Relaxed structures from a DFT study of Si on Ta's site in a stack of amorphous Ta2O5 between TiN(001) electrodes with 5.2 more O per nm²

They can include metastable forms and reference structures, such as a clean host or a free molecule. Learned potentials proposed many of the starting structures, and made any amorphous part.

A periodic cell (N65O112SiTa39Ti65), relaxed in r2SCAN:
282
Lattice="10.79 0 0 0 10.79 0 -1.1909 1.031 29.9205" pbc="T T T"
Ti 9.689 1.345 0.045
Ti 10.483 7.903 0.026
Ti 8.007 9.615 0.001
Ti 7.166 2.904 0.089
Ti 0.643 3.783 0.1
Ti 6.389 7.136 0.092
Ti 1.369 10.425 0.113
N 2.65 4.207 0.223
N 7.601 0.867 0.305
N 1.006 1.721 0.3
N 5.103 2.518 0.268
N 9.265 3.337 0.312
N 6.807 5.004 0.293
N 0.136 5.874 0.262
N 4.266 6.721 0.262
N 8.443 7.504 0.251
N 1.832 8.378 0.291
N 5.978 9.21 0.281
N 10.106 10.01 0.306
N 3.455 0.085 0.388
Ti 5.546 0.471 0.393
N 5.547 0.471 2.331
N 9.701 1.3 2.334
N 7.197 2.952 2.313
N 0.571 3.797 2.301
Ti 2.654 4.206 2.325
N 4.711 4.625 2.308
Ti 6.794 5.038 2.328
N 8.864 5.443 2.33
Ti 0.148 5.868 2.324
N 2.221 6.278 2.314
Ti 4.276 6.685 2.309
N 6.372 7.099 2.297
Ti 8.456 7.506 2.338
N 10.523 7.93 2.308
Ti 1.831 8.339 2.336
N 3.887 8.767 2.335
N 8.036 9.59 2.321
N 1.384 10.425 2.314
Ti 7.671 0.882 2.39
Ti 0.989 1.726 2.361
N 3.055 2.139 2.378
Ti 5.091 2.591 2.373
Ti 9.273 3.387 2.354
Ti 5.956 9.135 2.374
Ti 10.114 10.003 2.351
Ti 3.423 10.848 2.394
Ti 5.563 0.458 4.423
N 2.645 4.208 4.436
N 0.145 5.863 4.445
Ti 6.38 7.102 4.44
Ti 1.395 10.418 4.449
N 7.628 0.881 4.489
Ti 9.691 1.301 4.471
N 0.979 1.713 4.46
Ti 3.064 2.138 4.515
N 5.137 2.547 4.475
Ti 7.202 2.968 4.468
N 9.279 3.376 4.471
Ti 0.561 3.802 4.458
Ti 4.719 4.625 4.462
N 6.789 5.032 4.482
Ti 8.861 5.447 4.462
Ti 2.222 6.276 4.479
N 4.302 6.691 4.459
N 8.446 7.516 4.462
Ti 10.511 7.924 4.472
N 1.81 8.35 4.45
Ti 3.893 8.759 4.469
N 5.965 9.173 4.468
Ti 8.038 9.588 4.457
N 10.108 10.012 4.466
N 3.473 10.836 4.479
Ti 2.67 4.238 6.543
Ti 1.823 8.366 6.549
N 5.567 0.464 6.569
Ti 7.638 0.872 6.607
N 9.693 1.302 6.632
Ti 0.94 1.682 6.552
N 3.071 2.12 6.609
Ti 5.202 2.543 6.587
N 7.214 2.964 6.648
Ti 9.247 3.388 6.598
N 0.565 3.789 6.586
N 4.729 4.611 6.615
Ti 6.781 5.046 6.642
N 8.852 5.452 6.598
Ti 0.116 5.858 6.555
N 2.227 6.28 6.61
Ti 4.336 6.682 6.585
N 6.372 7.099 6.603
Ti 8.411 7.501 6.607
N 10.519 7.938 6.604
N 3.891 8.755 6.611
Ti 5.969 9.186 6.6
N 8.043 9.595 6.603
Ti 10.117 10.024 6.569
N 1.399 10.423 6.588
Ti 3.491 10.805 6.564
N 1.022 1.699 8.606
Ti 3.077 2.089 8.551
N 9.29 3.405 8.638
N 2.65 4.184 8.57
N 0.138 5.863 8.622
N 8.431 7.509 8.633
N 1.799 8.343 8.606
N 5.957 9.167 8.574
N 3.494 10.87 8.605
N 7.662 0.885 8.688
N 5.155 2.508 8.681
N 6.766 5.043 8.743
N 4.28 6.67 8.68
Ti -0.209 7.946 8.75
N 10.129 10.042 8.661
Ti 0.572 3.812 8.786
Ti 2.243 6.259 8.779
Ti 9.728 1.3 8.946
Ti 7.249 2.986 8.939
Ti 3.825 8.776 8.88
Ti 8.102 9.582 8.974
Ti 1.398 10.465 9.005
Ti 5.618 0.386 9.099
Ti 4.635 4.497 9.091
Ti 8.865 5.522 9.12
Ti 6.285 7.134 9.057
O 0.651 3.693 10.57
O -0.316 7.973 10.584
O 3.577 9.081 10.611
O 2.238 6.083 10.672
O 7.96 9.502 10.718
O 1.677 10.556 10.748
O 5.803 10.682 10.741
O 10.004 1.465 10.776
O 7.479 3.12 10.757
O 4.213 4 10.785
O 6.105 7.538 10.757
O 8.956 5.797 10.875
O 3.516 1.19 11.585
Si 3.138 10.313 11.671
Ta 0.154 2.535 12.02
Ta 6.515 9.077 12.043
Ta 9.725 7.263 12.094
Ta 3.896 2.869 12.39
Ta 2.13 5.644 12.427
O 5.737 2.776 12.605
Ta 7.518 3.5 12.611
O 1.984 3.593 12.637
O 4.552 9.678 12.644
O 9.536 3.483 12.701
O 8.032 7.879 12.673
O 0.302 6.014 12.801
O -0.198 8.717 13.033
O 2.808 7.228 13.081
O 2.363 9.938 13.122
O 0.714 1.113 13.17
O 6.941 5.184 13.176
O 4.054 4.973 13.304
O 6.981 10.432 13.27
O 5.515 7.687 13.53
Ta 0.507 10.138 13.995
O 7.758 2.301 14.067
Ta 3.694 8.633 14.106
O 9.43 10.748 14.15
O 3.756 2.072 14.191
Ta 5.492 5.864 14.351
Ta 7.794 0.542 14.765
O 1.626 8.552 14.947
O 5.605 4.09 15.361
O 4.155 6.939 15.427
O 4.177 9.809 15.533
O 5.97 1.11 15.756
Ta 4.569 2.557 15.762
O 6.956 6.387 15.764
O 9.659 7.965 15.769
O 7.154 9.719 15.796
O 0.44 10.501 15.896
O 3.071 3.621 16.247
O 0.909 5.836 16.218
O 8.825 1.1 16.517
Ta 0.757 7.67 16.462
Ta 7.905 8.085 16.473
O 0.541 2.741 16.612
Ta 5.313 10.337 17.051
Ta 0.048 1.077 17.16
O 5.666 8.426 17.225
Ta 1.697 4.351 17.33
O 2.463 8.048 17.31
O 4.147 1.413 17.392
O 7.521 3.326 17.465
O 5.216 5.475 17.532
Ta 4.075 7.05 17.518
Ta 7.023 5.156 17.648
O 8.33 6.569 17.824
O 8.458 9.007 17.996
O 2.804 5.644 18.051
O 6.676 11.174 18.231
O 1.516 11.303 18.219
Ta 8.002 1.678 18.321
O 0.049 7.816 18.258
O 4.047 10.115 18.616
O 9.809 1.248 18.784
O 2.434 2.999 18.776
O 0.383 4.423 18.787
Ta 3.081 1.128 19.161
O 4.492 7.562 19.255
Ta 9.271 7.79 19.362
O 6.956 5.155 19.478
O 7.923 2.441 20.075
O 7.334 7.971 20.154
Ta 1.143 3.636 20.321
Ta 3.599 8.862 20.326
O 4.625 1.318 20.359
O 9.142 6.275 20.427
O 2.485 10.439 20.659
O 1.846 1.855 20.775
O 9.598 9.052 20.8
O 2.338 4.837 20.972
Ta 7.171 6.283 21.137
O 7.052 10.639 21.132
O 2.694 7.508 21.168
O -0.508 3.431 21.25
O 5.289 5.98 21.36
O 4.792 9.297 21.63
Ta 8.453 3.079 21.81
Ta 8.036 9.225 21.857
Ta 5.601 0.868 21.974
O 7.869 4.773 22.208
Ta 3.543 5.921 22.164
O 6.65 2.298 22.355
Ta 2.036 11.527 22.452
O 7.411 7.58 22.616
O 3.954 1.435 22.933
O 3.965 4.337 23.136
O 0.377 11.048 23.077
O 1.8 5.944 23.244
O 9.112 2.151 23.327
O 1.78 2.436 23.344
O 8.752 10.1 23.34
O 4.198 7.285 23.391
O 2.813 9.967 23.452
O 5.81 10.4 23.539
Ta 4.421 9.128 23.776
Ta 3.334 2.957 24.347
Ta 9.666 11.475 24.399
Ta 1.389 5.888 24.991
O 0.461 7.613 25.021
O 5.159 3.05 25.276
O 2.448 4.248 25.365
O -0.253 5.029 25.458
O 0.276 1.354 25.576
O 4.603 8.75 25.621
O 3.01 1.46 25.673
O 8.333 1.207 25.775
O 7.867 4.256 25.868
O 9.572 9.979 25.871
O 5.504 5.926 25.97
O 2.663 6.867 26.041
O 1.339 9.824 26.312
Ta 6.085 4.177 26.363
O 9.224 7.194 26.432
Ta -0.06 8.559 26.535
Ta 9.167 5.407 26.735
Ta 4.349 7.192 26.74
Ta 1.675 11.664 26.813
Ta 8.81 11.18 27.419
O 1.905 2.507 28.045
O 5.866 3.724 28.134
O 3.722 5.848 28.135
O 7.648 5.984 28.074
O 0.813 7.61 28.051
O 7.101 10.693 28.119
O -0.051 11.446 28.146
O 8.579 2.18 28.204
O -0.617 4.817 28.191
O 5.072 8.14 28.201
O 9.385 9.237 28.163
O 2.739 10.527 28.186
Ti 1.883 3.049 29.717
Ti 7.643 6.376 29.782
Ti 1.035 7.389 29.809
Ti 2.717 9.915 29.82
Ti 3.51 5.648 29.864

A periodic cell (N65O112SiTa39Ti65), relaxed in r2SCAN:
282
Lattice="10.79 0 0 0 10.79 0 -1.1909 1.031 29.9205" pbc="T T T"
Ti 9.724 1.371 0.045
Ti 10.518 7.926 0.033
Ti 8.038 9.641 0.011
Ti 7.198 2.932 0.092
Ti 0.675 3.813 0.104
Ti 6.417 7.162 0.081
Ti 1.4 10.452 0.111
N 2.682 4.234 0.219
N 8.475 7.529 0.248
N 7.633 0.895 0.308
N 1.038 1.746 0.302
N 5.135 2.545 0.262
N 9.299 3.362 0.313
N 6.839 5.032 0.285
N 0.172 5.902 0.261
N 4.3 6.749 0.255
N 1.865 8.406 0.291
N 6.008 9.239 0.278
N 10.141 10.039 0.307
N 3.488 0.111 0.389
Ti 5.578 0.499 0.392
N 5.579 0.501 2.33
N 9.736 1.328 2.341
N 7.23 2.98 2.31
N 0.606 3.823 2.303
Ti 2.688 4.231 2.324
N 4.744 4.652 2.303
Ti 6.826 5.069 2.328
N 8.898 5.47 2.324
Ti 0.181 5.896 2.327
N 2.255 6.306 2.31
Ti 4.31 6.708 2.307
N 6.404 7.127 2.288
Ti 8.487 7.535 2.334
N 10.558 7.959 2.304
Ti 1.865 8.368 2.336
N 3.919 8.797 2.337
N 8.069 9.62 2.316
N 1.419 10.455 2.322
Ti 3.457 0.091 2.397
Ti 7.703 0.908 2.391
Ti 1.027 1.755 2.365
N 3.087 2.168 2.364
Ti 5.122 2.623 2.371
Ti 9.309 3.414 2.353
Ti 5.988 9.16 2.376
Ti 10.149 10.033 2.356
Ti 5.591 0.498 4.424
N 0.18 5.89 4.443
N 4.334 6.718 4.444
Ti 6.408 7.129 4.432
N 1.842 8.379 4.445
N 7.662 0.911 4.492
Ti 9.729 1.337 4.485
N 1.022 1.746 4.475
Ti 3.1 2.168 4.487
N 5.168 2.576 4.487
Ti 7.238 2.992 4.462
N 9.315 3.405 4.471
Ti 0.601 3.828 4.46
N 2.679 4.233 4.451
Ti 4.751 4.643 4.461
N 6.823 5.059 4.47
Ti 8.897 5.467 4.458
Ti 2.256 6.305 4.475
N 8.481 7.547 4.451
Ti 10.552 7.954 4.464
Ti 3.918 8.788 4.477
N 5.998 9.206 4.46
Ti 8.075 9.627 4.453
N 10.144 10.044 4.466
Ti 1.434 10.457 4.467
N 3.507 10.874 4.49
Ti 1.841 8.403 6.54
N 5.599 0.498 6.583
Ti 7.65 0.903 6.605
N 9.737 1.334 6.646
Ti 1.038 1.735 6.583
N 3.113 2.159 6.635
Ti 5.189 2.573 6.629
N 7.247 2.986 6.64
Ti 9.306 3.407 6.6
N 0.604 3.819 6.605
Ti 2.699 4.212 6.579
N 4.763 4.638 6.612
Ti 6.829 5.068 6.609
N 8.888 5.48 6.596
Ti 0.154 5.884 6.554
N 2.258 6.3 6.603
Ti 4.365 6.69 6.554
N 6.406 7.128 6.583
Ti 8.451 7.545 6.586
N -0.239 7.971 6.591
N 3.921 8.788 6.6
Ti 6.013 9.213 6.568
N 8.076 9.631 6.599
Ti 10.137 10.061 6.563
N 1.442 10.464 6.628
Ti 3.536 10.9 6.589
N 1.074 1.739 8.636
N 9.337 3.43 8.619
N 2.678 4.222 8.613
N 0.157 5.895 8.606
N 4.32 6.697 8.619
N 8.455 7.559 8.603
N 1.809 8.378 8.569
N 5.989 9.194 8.557
N 3.557 10.876 8.623
N 7.689 0.903 8.7
N 5.206 2.551 8.701
N 6.819 5.08 8.694
N 10.162 10.073 8.658
Ti 0.588 3.853 8.837
Ti 2.249 6.292 8.774
Ti -0.188 7.995 8.755
Ti 3.881 8.741 8.763
Ti 9.776 1.307 8.887
Ti 3.125 2.156 8.95
Ti 7.292 2.988 8.941
Ti 1.475 10.49 8.909
Ti 4.741 4.649 9.004
Ti 8.864 5.549 9.036
Ti 6.342 7.176 9.01
Ti 8.107 9.62 8.983
Ti 5.597 0.387 9.088
O 2.068 6.189 10.643
O -0.332 8.038 10.578
O 3.532 8.603 10.559
O 10.131 1.429 10.747
O 7.648 3.137 10.717
O 0.583 3.838 10.666
O 4.502 4.499 10.746
O 6.103 7.542 10.714
O 7.924 9.472 10.742
O 1.92 10.558 10.725
O 5.666 10.636 10.749
O 3.188 2.205 10.822
O 8.826 5.882 10.795
Si 2.979 9.689 11.603
Ta 0.247 2.447 12.007
Ta 9.46 7.366 11.998
Ta 6.368 9.073 12.009
Ta 4.018 3.244 12.231
O 5.793 2.715 12.32
Ta 1.64 5.638 12.328
Ta 7.57 3.43 12.597
O 4.356 9.591 12.602
O 1.956 3.767 12.725
O 7.804 7.882 12.722
O 9.584 3.261 12.758
O -0.132 6.054 12.778
O 2.132 9.481 12.997
O -0.45 8.718 13.073
O 0.825 0.994 13.158
O 7.062 5.101 13.246
O 4.336 4.914 13.273
O 2.587 6.881 13.269
O 6.848 10.408 13.264
O 5.363 7.635 13.511
O 3.827 2.15 13.912
Ta 0.402 10.072 13.995
O 7.607 2.286 14.094
O 9.362 10.832 14.097
Ta 3.556 8.426 14.153
Ta 5.585 5.828 14.368
Ta 7.7 11.292 14.748
O 1.482 8.486 15.017
O 5.519 4.032 15.417
O 4.119 6.841 15.441
O 4.041 9.68 15.458
Ta 4.447 2.509 15.611
O 5.818 1.033 15.674
O 6.955 6.358 15.792
O 7.083 9.696 15.793
O 9.557 7.971 15.857
O 0.315 10.464 15.884
O 2.885 3.482 16.093
O 0.758 5.794 16.289
O 8.705 1.044 16.523
O 0.389 2.687 16.62
Ta 0.638 7.629 16.555
Ta 7.804 8.078 16.552
Ta 5.204 10.32 16.999
Ta -0.079 1.015 17.161
O 5.577 8.4 17.19
O 4.002 1.324 17.28
Ta 1.606 4.262 17.271
O 2.385 7.946 17.349
O 7.532 3.289 17.502
Ta 4.025 6.964 17.506
O 5.239 5.447 17.597
Ta 7.03 5.111 17.767
O 2.793 5.512 17.947
O 8.253 6.587 17.919
O 8.332 9.028 18.072
O 6.522 11.169 18.178
O 1.407 11.253 18.212
O -0.053 7.874 18.348
Ta 7.909 1.62 18.35
O 3.948 10.07 18.572
O 2.361 2.939 18.718
O 9.699 1.134 18.797
O 0.333 4.38 18.768
Ta 2.996 1.073 19.102
O 4.43 7.503 19.234
Ta 9.165 7.86 19.468
O 6.967 5.064 19.579
O 7.875 2.42 20.081
O 7.215 7.956 20.224
O 4.567 1.322 20.288
Ta 1.102 3.594 20.294
Ta 3.506 8.803 20.272
O 9.077 6.32 20.508
O 2.432 10.407 20.635
O 1.813 1.824 20.759
O 2.312 4.794 20.928
O 9.42 9.081 20.93
O 7.009 10.672 20.998
O 2.621 7.455 21.143
O -0.545 3.42 21.227
Ta 7.129 6.286 21.218
O 5.242 5.946 21.343
O 4.732 9.239 21.535
Ta 8.419 3.078 21.816
Ta 5.574 0.876 21.867
Ta 7.829 9.282 21.976
Ta 3.493 5.872 22.124
O 6.614 2.289 22.329
O 7.85 4.761 22.272
Ta 2.037 11.478 22.44
O 7.288 7.571 22.699
O 3.994 1.337 22.942
O 3.951 4.294 23.093
O 0.384 11.023 23.087
O 1.783 5.898 23.236
O 9.103 2.16 23.322
O 1.827 2.393 23.323
O 5.965 10.223 23.325
O 4.16 7.256 23.351
O 2.834 9.912 23.415
O 8.704 10.15 23.366
Ta 4.457 9.071 23.69
Ta 3.357 2.939 24.348
Ta 9.675 11.496 24.41
Ta 1.416 5.89 24.996
O 0.506 7.618 25.029
O 5.186 3.054 25.256
O 2.48 4.236 25.352
O -0.217 5.04 25.482
O 4.681 8.734 25.542
O 0.296 1.376 25.574
O 3.04 1.455 25.675
O 8.352 1.227 25.784
O 7.9 4.267 25.876
O 9.595 9.997 25.87
O 5.546 5.931 25.967
O 2.717 6.869 26.017
O 1.358 9.843 26.311
Ta 6.113 4.177 26.354
O 9.249 7.214 26.415
Ta -0.034 8.573 26.537
Ta 9.187 5.431 26.746
Ta 4.398 7.217 26.718
Ta 1.695 11.68 26.818
Ta 8.837 11.195 27.429
O 1.933 2.527 28.046
O 0.843 7.63 28.046
O 5.897 3.743 28.127
O 3.764 5.877 28.124
O 7.686 6.017 28.079
O 7.13 10.713 28.124
O -0.023 11.468 28.148
O 8.609 2.2 28.205
O -0.591 4.841 28.195
O 5.093 8.18 28.181
O 9.419 9.257 28.163
O 2.762 10.55 28.185
Ti 1.915 3.075 29.719
Ti 7.674 6.406 29.79
Ti 1.069 7.414 29.81
Ti 2.748 9.941 29.822
Ti 3.545 5.676 29.851

A periodic cell (N65O112SiTa39Ti65), relaxed in r2SCAN:
282
Lattice="10.79 0 0 0 10.79 0 -1.1909 1.031 29.9205" pbc="T T T"
Ti 9.644 1.352 0.034
Ti 10.438 7.91 0.016
Ti 7.122 2.912 0.086
Ti 0.597 3.79 0.094
Ti 6.349 7.144 0.092
Ti 1.326 10.435 0.108
N 2.606 4.216 0.216
N 8.399 7.515 0.249
N 7.555 0.872 0.302
N 0.958 1.73 0.29
N 5.058 2.526 0.26
N 9.221 3.346 0.305
N 6.767 5.011 0.288
N 0.088 5.882 0.256
N 4.222 6.73 0.254
N 1.786 8.385 0.282
N 5.936 9.217 0.278
N 10.058 10.017 0.299
N 3.409 0.094 0.375
Ti 5.498 0.478 0.386
N 5.5 0.481 2.325
N 9.651 1.309 2.328
N 7.15 2.961 2.308
Ti 9.224 3.397 2.349
N 0.522 3.807 2.294
Ti 2.606 4.215 2.316
N 4.665 4.635 2.295
Ti 6.749 5.047 2.321
N 8.817 5.454 2.329
Ti 0.099 5.877 2.316
N 2.172 6.288 2.304
Ti 4.228 6.695 2.301
N 6.326 7.108 2.293
Ti 8.41 7.516 2.334
N 10.474 7.94 2.303
Ti 1.779 8.349 2.325
N 3.839 8.777 2.32
N 7.988 9.6 2.323
Ti 10.064 10.012 2.342
N 1.334 10.433 2.301
Ti 7.624 0.891 2.386
Ti 0.937 1.734 2.352
N 3.005 2.15 2.364
Ti 5.046 2.601 2.366
Ti 5.912 9.145 2.37
Ti 3.372 10.857 2.381
Ti 5.505 0.469 4.42
N 0.927 1.724 4.446
N 2.594 4.222 4.422
Ti 4.669 4.64 4.445
N 0.093 5.875 4.438
N 4.252 6.702 4.449
Ti 6.335 7.114 4.436
N 1.759 8.361 4.439
Ti 3.846 8.766 4.45
Ti 1.344 10.428 4.432
N 7.574 0.893 4.488
Ti 9.639 1.31 4.467
Ti 3.01 2.152 4.495
N 5.085 2.561 4.464
Ti 7.151 2.98 4.463
N 9.228 3.387 4.467
Ti 0.511 3.815 4.452
N 6.74 5.044 4.477
Ti 8.813 5.461 4.461
Ti 2.168 6.288 4.469
N 8.394 7.529 4.462
Ti 10.455 7.936 4.47
N 5.912 9.184 4.467
Ti 7.981 9.599 4.462
N 10.053 10.023 4.462
N 3.419 10.847 4.455
Ti 0.873 1.69 6.531
Ti 2.62 4.258 6.523
Ti 0.062 5.874 6.55
Ti 1.771 8.378 6.543
Ti 3.424 10.807 6.533
N 5.505 0.48 6.571
Ti 7.588 0.889 6.608
N 9.635 1.314 6.632
N 3.011 2.14 6.581
Ti 5.149 2.577 6.567
N 7.161 2.979 6.648
Ti 9.191 3.401 6.593
N 0.511 3.804 6.58
N 4.677 4.627 6.585
Ti 6.729 5.058 6.646
N 8.801 5.467 6.598
N 2.173 6.293 6.598
Ti 4.288 6.688 6.577
N 6.321 7.111 6.605
Ti 8.355 7.517 6.608
N 10.462 7.954 6.601
N 3.839 8.761 6.584
Ti 5.909 9.189 6.599
N 7.982 9.609 6.616
Ti 10.061 10.038 6.573
N 1.337 10.434 6.562
Ti 2.992 2.137 8.511
N 3.409 10.869 8.519
N 0.967 1.71 8.584
N 9.249 3.422 8.644
N 2.609 4.198 8.561
N 0.089 5.876 8.619
N 1.746 8.354 8.589
N 5.893 9.179 8.592
N 7.585 0.902 8.702
N 5.073 2.546 8.67
N 6.724 5.056 8.747
N 4.239 6.671 8.674
N 8.375 7.533 8.651
Ti -0.279 7.994 8.735
N 10.061 10.054 8.672
Ti 0.516 3.82 8.771
Ti 2.177 6.265 8.762
Ti 7.213 2.997 8.946
Ti 3.793 8.726 8.901
Ti 5.429 0.456 8.984
Ti 9.698 1.292 8.955
Ti 7.962 9.624 8.965
Ti 1.411 10.483 9.01
Ti 8.846 5.536 9.13
Ti 6.263 7.118 9.061
Ti 4.565 4.505 9.155
O 0.704 3.676 10.558
O -0.316 7.992 10.581
O 3.579 8.91 10.623
O 4.983 10.943 10.621
O 2.21 6.119 10.65
O 7.697 9.556 10.736
O 1.893 10.598 10.678
O 10.023 1.464 10.773
O 7.47 3.133 10.754
O 6.153 7.449 10.798
O 4.161 4.083 10.861
O 9.006 5.807 10.888
Si 3.467 10.363 11.568
O 3.38 1.301 11.848
Ta 0.194 2.548 12.009
Ta 9.867 7.211 12.109
Ta 6.655 8.813 12.21
Ta 2.231 5.637 12.4
Ta 3.903 2.916 12.522
O 5.761 2.752 12.62
Ta 7.537 3.471 12.621
O 4.721 9.582 12.63
O 9.567 3.489 12.681
O 1.979 3.638 12.708
O 0.405 5.993 12.816
O 8.16 7.771 12.798
O -0.082 8.69 13.012
O 0.78 1.106 13.117
O 2.923 7.197 13.078
O 2.529 9.928 13.052
O 6.975 5.146 13.217
O 7.064 10.369 13.243
O 4.109 4.948 13.407
O 5.616 7.607 13.604
Ta 0.666 10.14 13.929
O 7.826 2.237 14.037
Ta 3.761 8.635 14.097
O 9.538 10.691 14.121
O 3.812 2.104 14.319
Ta 5.552 5.797 14.457
Ta 7.898 11.258 14.717
O 1.75 8.558 14.932
O 5.766 4.056 15.442
O 4.227 6.906 15.474
O 4.295 9.783 15.528
O 6.074 1.07 15.778
O 7.061 6.367 15.809
O 9.785 7.953 15.783
O 7.274 9.666 15.78
O 0.606 10.582 15.803
Ta 4.699 2.53 15.851
O 1.045 5.834 16.218
O 3.247 3.661 16.354
O 8.94 1.071 16.491
Ta 0.879 7.66 16.469
Ta 8.032 8.061 16.492
O 0.667 2.774 16.582
Ta 0.151 1.108 17.1
Ta 5.404 10.309 17.076
O 2.565 8.069 17.326
O 5.761 8.415 17.251
O 4.243 1.392 17.435
Ta 1.813 4.356 17.363
O 7.619 3.303 17.475
O 5.308 5.474 17.562
Ta 4.165 7.044 17.555
Ta 7.118 5.136 17.652
O 8.442 6.533 17.845
O 8.572 8.981 18.011
O 2.882 5.669 18.122
O 6.792 11.126 18.23
O 1.594 11.289 18.181
Ta 8.11 1.649 18.303
O 0.154 7.768 18.261
O 4.118 10.097 18.631
O 9.93 1.291 18.748
O 2.5 2.983 18.802
O 0.461 4.421 18.791
Ta 3.125 1.102 19.177
O 4.596 7.565 19.288
Ta 9.377 7.747 19.378
O 7.046 5.129 19.486
O 7.991 2.381 20.067
O 7.422 7.94 20.145
Ta 1.184 3.618 20.332
Ta 3.656 8.851 20.333
O 4.664 1.291 20.379
O 9.228 6.256 20.465
O 2.52 10.415 20.652
O 1.869 1.824 20.772
O 9.674 9.04 20.793
O 2.38 4.808 20.999
Ta 7.224 6.26 21.141
O -0.472 3.416 21.249
O 2.75 7.484 21.155
O 7.081 10.605 21.16
O 5.343 5.957 21.372
O 4.825 9.302 21.655
Ta 8.488 3.054 21.799
Ta 8.098 9.197 21.837
Ta 5.63 0.846 21.997
O 7.91 4.75 22.207
Ta 3.589 5.911 22.173
O 6.682 2.283 22.345
Ta 2.058 11.512 22.453
O 7.462 7.565 22.611
O 3.969 1.428 22.939
O 0.399 11.039 23.079
O 3.993 4.331 23.157
O 1.834 5.958 23.242
O 9.136 2.133 23.318
O 1.792 2.428 23.333
O 8.787 10.072 23.334
O 4.241 7.277 23.397
O 2.827 9.951 23.453
O 5.816 10.408 23.582
Ta 4.439 9.123 23.793
Ta 3.335 2.948 24.351
Ta 9.678 11.458 24.395
Ta 1.387 5.89 24.979
O 0.446 7.611 25.013
O 5.156 3.031 25.287
O 2.439 4.245 25.356
O -0.262 5.033 25.447
O 0.274 1.352 25.567
O 4.594 8.745 25.638
O 3.002 1.456 25.68
O 8.333 1.209 25.761
O 7.857 4.252 25.86
O 9.553 9.977 25.87
O 5.481 5.913 25.967
O 2.645 6.872 26.036
O 1.316 9.823 26.313
Ta 6.076 4.17 26.363
O 9.199 7.197 26.416
Ta -0.079 8.554 26.526
Ta 9.154 5.409 26.717
Ta 4.332 7.18 26.745
Ta 1.661 11.663 26.816
Ta 8.782 11.183 27.41
O 1.871 2.515 28.037
O 0.777 7.606 28.045
O 5.838 3.726 28.134
O 3.689 5.85 28.134
O 7.619 5.986 28.058
O 7.064 10.7 28.106
O -0.087 11.452 28.136
O 8.535 2.184 28.195
O -0.648 4.821 28.184
O 5.05 8.136 28.202
O 9.347 9.238 28.156
O 2.714 10.53 28.186
Ti 1.84 3.059 29.709
Ti 7.602 6.38 29.763
Ti 0.992 7.395 29.806
Ti 2.674 9.918 29.822
Ti 3.465 5.655 29.865
Ti 6.771 10.655 29.902
